Computed values

formula & symmetry & functional & result \\
\hline
Sr2AgAs & Amm2 & r²SCAN+rVV10 & field gradient Vzz (Ag) 14.9 ×10²¹ V/m²; field gradient's asymmetry (Ag) 0.24; field gradient Vzz (As) -8.82 ×10²¹ V/m²; field gradient's asymmetry (As) 0.07; quadrupole coupling size (As) 66.3 MHz; highest NQR line (As) 33.2 MHz \\
cubic Fe3Ga & No. 223 & r²SCAN & field gradient Vzz (Fe) -5.52 ×10²¹ V/m²; field gradient's asymmetry (Fe) 0.00; field gradient Vzz (Ga) 0.00 ×10²¹ V/m² \\
Y2Zn3Al & Imm2 & r²SCAN & field gradient Vzz (Al) 2.73 ×10²¹ V/m²; field gradient's asymmetry (Al) 0.25; quadrupole coupling size (Al) 9.66 MHz; highest NQR line (Al) 2.86 MHz \\
cubic Ba3SrO4 & No. 221 & r²SCAN & field gradient Vzz (Ba) -0.22 ×10²¹ V/m²; field gradient's asymmetry (Ba) 0.00; quadrupole coupling size (Ba) 1.28 MHz; highest NQR line (Ba) 0.641 MHz; field gradient Vzz (Sr) 0.00 ×10²¹ V/m² \\